Calculated properties

1. CoPS₄, nanosheet: PBEsol electron affinity 4.93 eV